Computed values

Formula, Symmetry, System, Functional, Remark, Result
coherent epitaxial V layer on an fcc Co(110) substrate, -, 1 monolayer, r2SCAN+rVV10, -, "WF 3.99 eV; minimum first-layer–substrate Co distance 2.46 angstrom; Bader charge per atom in the first layer 0.62 e; abs(ms) per atom in the topmost layer, Hirshfeld partitioning 1.92 Bohr magnetons; surface d-band center vs. EF, top layer 0.32 eV"
(Co_WV_Se) pair in suspended monolayer 2H-WSe₂, -, -, r2SCAN+rVV10, -, favoured charge state q for EF in the middle of the gap 0.00 e
α-cristobalite SiO₂(101) surface with 4.9 single silanol groups per nm², -, "N atom (in C6H19HfInN3O2; bonded to 2 C and Hf; one of 2 alike) of the adsorbed product of the step In-O-H* + Hf(NMe2)4 → In-O-Hf(NMe2)3* + HNMe2 (earlier: InMe3 binds at O-H and loses Me as CH4, then H2O replaces the grafted group's Me with OH, releasing CH4 (twice)), coverage 0.61 per nm²", HSE06 ΔSCF on r2SCAN+rVV10 geometries, not checked against measurements; the product may have lower forms, "N 1s XPS peak shift in binding energy, with N bonded to 2 C and one Hf in vapor-phase Hf(NMe2)4 set to zero 0.73 eV"
the aqueous equilibrium [WO2(OH)2(H2O)2] + HF ⇌ [WO2F(OH)(H2O)2] + H2O, -, -, ωB97M-V/SMD//B3LYP-D4 with 12 explicit outer waters, "not checked against measurements, and ωB97M-V/SMD's mean absolute error on binding constants is 1.8 log units", log_10 K (25 °C) 3.1; ΔG°_rxn(25 °C) -17.9 kJ mol⁻¹
beta-Si₃N₄, -, "complex of substitutional P on the Si site and substitutional Mg on the Si site (P_Si–Mg_Si), charge -1, C1 symmetry, local vibrational mode: the 3rd highest of 4 found about its light atoms, in a phonon gap", r2SCAN, "its lab check passed, but had no case like this; further local modes may be missing", harmonic frequency ω 823 cm⁻¹
wurtzite AlN, -, "substitutional As on the N site (As_N), neutral, 1e20 defects/cm³, averaged over directions", r2SCAN + T-matrix and Boltzmann transport, this method missed its lab check, lattice thermal conductivity reduction at 300 K 61 %; 1/κ_defective − 1/κ_pristine at 300 K 4.5 m K/kW
t-phase HfO₂ (P42/nmc) with 12.5% Cr (cation-site basis) and 3.12% compensating O vacancies (O-site basis), -, "stress-free, one quasi-random Hf28Cr4O62 cell", r2SCAN+rVV10, "this method missed its lab check; the tetragonal cell is distorted, and is tetragonal only on average", "orientationally averaged static dielectric constant, clamped cell 24.3; smallest principal component of the clamped static dielectric tensor 20.3; intermediate principal static dielectric constant (strain-clamped) 25.8; largest principal static relative permittivity ε^S 26.7"
RuAl (100), Pm-3m, outer planes as cut: Ru/Al/Ru/Al at depths of 0.0/1.5/3.0/4.5 Å, optB88-vdW//rev-vdW-DF2, not checked against measurements, E_vac − EF 4.60 eV